As measured, unstrained Ta2O5 (phase not stated) has a band gap of 4.2 eV (300 K). Within revTPSS, orthorhombic Ta2O5 (Cmmm) (-0.8% uniaxial strain along [001]) is found to have a calculated bandgap energy of 2.22 eV.
tetragonal TiNbO4 (I-4m2) (+2.25% shear strain between [100] and [001]) was studied in DFT-PBEsol, where its density of electronic states g(E) within roughly 0.2 eV on either side of the Fermi level equals 0.581 states/eV per atom, its spin polarisation in the vicinity of the Fermi level equals 53.45 %, its largest local magnetic moment (spin contribution) equals 0.294 Bohr magnetons, its energy difference ΔE with respect to the unstrained lattice equals 0.529 meV/atom and its shear stress equals 0.663 GPa.
monoclinic PdMoTe4 (P2/m) was studied in r2SCAN+rVV10, where its volume per atom equals 25.7 Å^3/atom.
Within mBJ, Na2TaNbO6 (R-3) (remark: doubtful) is found to have a harmonic mean of the directional hole effective masses of 7.274 m₀.